crystal; case; theory; remark; result
t-Hf0.5Zr0.5O2 (001) slab in vacuum (P42/nmc, 12 cation layers); indexed on a 3.6 × 3.6 × 5.2 Å cell, Hf and Zr in alternate planes, bare; r²SCAN+rVV10; "not checked against measurements; the k-mesh can miss a band edge"; "VBM depth below the mean vacuum level of the two faces 7.62 eV; electron affinity averaged over both surfaces 3.56 eV; calculated band gap (counting any surface states) 4.06 eV"
Ti at the coincidence interface of Cu(111) with N-terminated WC-type TaN(0001); substituting for Cu 0.3 Å from the interface plane, one solute atom per 0.66 nm², matched at 4:3 surface cells, rotated by 30°, TaN strained by -0.6% and -0.6%; DFT-r2SCAN; "not checked against measurements; an idealized interface, with no sites tried inside the TaN; the two sides sheared, so it depends on the coverage"; ΔE_seg (bulk Cu substitutional reference, negative = exothermic segregation) -3.12 eV
gaseous CuO; name: copper monoxide; binary-encounter-Bethe (BEB) theory on Hartree-Fock orbitals with an ωB97M-V threshold; "not checked against measurements; Hartree-Fock's electronic state may differ from DFT's"; "k_iz (Maxwellian, T_e = 2 eV) 1e-16 m³/s; k_iz (Maxwellian, T_e = 3 eV) 8.1e-16 m³/s; k_iz (Maxwellian, T_e = 5 eV) 5.2e-15 m³/s; k_iz (Maxwellian, T_e = 10 eV) 2.7e-14 m³/s"
wurtzite AlN containing 4.17 at.% chromium relative to total cations; stress-free, one quasi-random Al46Cr2N48 cell; r²SCAN+rVV10; not checked against measurements; "a-axis lattice parameter 3.115 Å; unit-cell dimension along the c axis 4.964 Å"